{"formula": "L10 NiCu", "sg": "P4/mmm", "xc": "r²SCAN", "mean coefficient of linear thermal expansion at 1000 K [×10⁻⁶ K⁻¹]": 14.6}
{"formula": "Ti₆C₂N", "sg": "P4₂/mnm", "xc": "r²SCAN", "mean coefficient of linear thermal expansion at 1000 K [×10⁻⁶ K⁻¹]": 7.3, "mean coefficient of linear thermal expansion at 1300 K [×10⁻⁶ K⁻¹]": 7.4}
{"formula": "Mg3ZnO4", "sg": "Cm", "xc": "r²SCAN", "mean coefficient of linear thermal expansion at 1000 K [×10⁻⁶ K⁻¹]": 7.4, "mean coefficient of linear thermal expansion at 1300 K [×10⁻⁶ K⁻¹]": 7.5}
{"formula": "Ti₈CN₇", "sg": "Fm3̄m", "xc": "r²SCAN", "mean coefficient of linear thermal expansion at 100 K [×10⁻⁶ K⁻¹]": 2.5, "mean coefficient of linear thermal expansion at 200 K [×10⁻⁶ K⁻¹]": 5.5, "mean coefficient of linear thermal expansion at 300 K [×10⁻⁶ K⁻¹]": 7.2, "mean coefficient of linear thermal expansion at 400 K [×10⁻⁶ K⁻¹]": 8.1, "mean coefficient of linear thermal expansion at 500 K [×10⁻⁶ K⁻¹]": 8.6, "mean coefficient of linear thermal expansion at 700 K [×10⁻⁶ K⁻¹]": 9.1}
{"formula": "2H-WS₂", "sg": "P6₃/mmc", "xc": "r2SCAN+rVV10", "mean coefficient of linear thermal expansion at 100 K [×10⁻⁶ K⁻¹]": 4.1, "mean coefficient of linear thermal expansion at 200 K [×10⁻⁶ K⁻¹]": 6.1, "mean coefficient of linear thermal expansion at 300 K [×10⁻⁶ K⁻¹]": 6.9, "mean coefficient of linear thermal expansion at 400 K [×10⁻⁶ K⁻¹]": 7.2, "mean coefficient of linear thermal expansion at 500 K [×10⁻⁶ K⁻¹]": 7.4, "mean coefficient of linear thermal expansion at 700 K [×10⁻⁶ K⁻¹]": 7.6}
{"formula": "Pd₃TlH", "sg": "Pm3̄m", "xc": "r²SCAN", "mean coefficient of linear thermal expansion at 100 K [×10⁻⁶ K⁻¹]": 15.9, "mean coefficient of linear thermal expansion at 200 K [×10⁻⁶ K⁻¹]": 22.0, "mean coefficient of linear thermal expansion at 300 K [×10⁻⁶ K⁻¹]": 25.0, "mean coefficient of linear thermal expansion at 400 K [×10⁻⁶ K⁻¹]": 26.0, "mean coefficient of linear thermal expansion at 500 K [×10⁻⁶ K⁻¹]": 26.0, "mean coefficient of linear thermal expansion at 700 K [×10⁻⁶ K⁻¹]": 27.0}
{"formula": "ordered In₀.₂₅Ga₀.₇₅N", "sg": "Cm", "xc": "r²SCAN", "mean coefficient of linear thermal expansion at 1300 K [×10⁻⁶ K⁻¹]": 6.1}
{"formula": "In2GeSe", "sg": "I-42d", "xc": "r2SCAN+rVV10", "mean coefficient of linear thermal expansion at 1000 K [×10⁻⁶ K⁻¹]": 7.4, "mean coefficient of linear thermal expansion at 1300 K [×10⁻⁶ K⁻¹]": 7.4}
{"formula": "MgZn2-type ScRu₂", "xc": "r²SCAN", "mean coefficient of linear thermal expansion at 100 K [×10⁻⁶ K⁻¹]": 5.2, "mean coefficient of linear thermal expansion at 200 K [×10⁻⁶ K⁻¹]": 7.3, "mean coefficient of linear thermal expansion at 300 K [×10⁻⁶ K⁻¹]": 7.9, "mean coefficient of linear thermal expansion at 400 K [×10⁻⁶ K⁻¹]": 8.1, "mean coefficient of linear thermal expansion at 500 K [×10⁻⁶ K⁻¹]": 8.3, "mean coefficient of linear thermal expansion at 700 K [×10⁻⁶ K⁻¹]": 8.4}
{"formula": "TaW₇", "sg": "Im3̄m", "xc": "r²SCAN", "mean coefficient of linear thermal expansion at 100 K [×10⁻⁶ K⁻¹]": 2.9, "mean coefficient of linear thermal expansion at 200 K [×10⁻⁶ K⁻¹]": 4.1, "mean coefficient of linear thermal expansion at 300 K [×10⁻⁶ K⁻¹]": 4.4, "mean coefficient of linear thermal expansion at 400 K [×10⁻⁶ K⁻¹]": 4.5, "mean coefficient of linear thermal expansion at 500 K [×10⁻⁶ K⁻¹]": 4.5, "mean coefficient of linear thermal expansion at 700 K [×10⁻⁶ K⁻¹]": 4.5}
{"formula": "full-Heusler Fe₂MnSi", "xc": "r²SCAN", "mean coefficient of linear thermal expansion at 100 K [×10⁻⁶ K⁻¹]": 3.9, "mean coefficient of linear thermal expansion at 200 K [×10⁻⁶ K⁻¹]": 8.0, "mean coefficient of linear thermal expansion at 300 K [×10⁻⁶ K⁻¹]": 9.5, "mean coefficient of linear thermal expansion at 400 K [×10⁻⁶ K⁻¹]": 10.2, "mean coefficient of linear thermal expansion at 500 K [×10⁻⁶ K⁻¹]": 10.5, "mean coefficient of linear thermal expansion at 700 K [×10⁻⁶ K⁻¹]": 10.9}
{"formula": "CaNi₄O₈", "sg": "R3̄m", "xc": "r2SCAN+U", "mean coefficient of linear thermal expansion at 200 K [×10⁻⁶ K⁻¹]": 4.2, "mean coefficient of linear thermal expansion at 300 K [×10⁻⁶ K⁻¹]": 6.0, "mean coefficient of linear thermal expansion at 400 K [×10⁻⁶ K⁻¹]": 6.8, "mean coefficient of linear thermal expansion at 500 K [×10⁻⁶ K⁻¹]": 7.3, "mean coefficient of linear thermal expansion at 700 K [×10⁻⁶ K⁻¹]": 7.8, "mean coefficient of linear thermal expansion at 1000 K [×10⁻⁶ K⁻¹]": 8.1}
{"formula": "Pb₂O₃", "sg": "P2₁/c", "xc": "r²SCAN", "mean coefficient of linear thermal expansion at 1000 K [×10⁻⁶ K⁻¹]": 8.3, "mean coefficient of linear thermal expansion at 1300 K [×10⁻⁶ K⁻¹]": 8.3}
{"formula": "MnCr₂S₄", "sg": "C2/m", "xc": "r²SCAN", "mean coefficient of linear thermal expansion at 100 K [×10⁻⁶ K⁻¹]": 5.8, "mean coefficient of linear thermal expansion at 200 K [×10⁻⁶ K⁻¹]": 9.7, "mean coefficient of linear thermal expansion at 300 K [×10⁻⁶ K⁻¹]": 11.0, "mean coefficient of linear thermal expansion at 400 K [×10⁻⁶ K⁻¹]": 11.5, "mean coefficient of linear thermal expansion at 500 K [×10⁻⁶ K⁻¹]": 11.7, "mean coefficient of linear thermal expansion at 700 K [×10⁻⁶ K⁻¹]": 12.0}
{"formula": "L12 ScRh₃", "xc": "r²SCAN", "mean coefficient of linear thermal expansion at 1000 K [×10⁻⁶ K⁻¹]": 10.6, "mean coefficient of linear thermal expansion at 1300 K [×10⁻⁶ K⁻¹]": 10.7}
{"formula": "Ni₃PtSi₄", "sg": "P2₁/m", "xc": "r²SCAN", "mean coefficient of linear thermal expansion at 1000 K [×10⁻⁶ K⁻¹]": 10.7}